Computed values

TaGa2Al [I-4m2] by PBEsol + SOC -> highest phonon energy 41 meV
ZrPd2Si2 [I4/mmm] by r²SCAN -> highest phonon energy 65 meV
rhombohedral Ir$_{3}$Cu [#166] by PBEsol + SOC -> highest phonon energy 31 meV
MnP-type nickel monogermanide by r²SCAN -> highest phonon energy 35 meV